compound	space group	system	theory	result
YZn2Zr	P4/mmm, No. 123	-	optB86b-vdW	D(E) averaged from about 0.2 eV below to about 0.2 eV above EF 0.869 states/eV per atom; average Fermi velocity 2.411 10⁵ m/s
ordered Hg0.25Mg0.75S0.5Te0.5	P3m1, No. 156	-	DFT (PBEsol)	enthalpy of formation -0.86 eV per atom
tetradymite (Bi2Te2S)	R-3m	-	RPA@r2SCAN	enthalpy of formation -0.35 eV per atom
LaNiO2	P4/mmm	-2% biaxial strain in the (100) plane	MN15-L	net magnetization 0.16 μ_B/atom
PtSr2Zn	R3m, No. 160	-	DFT (PBEsol)	elastic stiffness coefficient c13 11.78 GPa; elastic stiffness coefficient c33 27.61 GPa; elastic stiffness coefficient c44 6.11 GPa; directionally averaged bare plasma frequency 3.614 eV; free-carrier plasma energy in the ab plane 3.615 eV; free-carrier plasma energy in the c direction 3.611 eV
B2BaO6Pb	R-3, No. 148	+3% biaxial strain in the (10-10) plane, other dimensions held	DFT (PBEsol)	static dielectric constant 14.2
BaNaO6Zr2	P4/mmm, No. 123	on the lattice of NaBaNb2O6	r2SCAN+SOC	D(E) averaged from about 0.2 eV below to about 0.2 eV above EF 0.652 states/eV per atom
ordered Hg0.25Zn0.75Se0.25Te0.75	Pmm2, No. 25	+1.12% shear strain between [100] and [010]	HSE06 hybrid DFT	calculated band gap 1.19 eV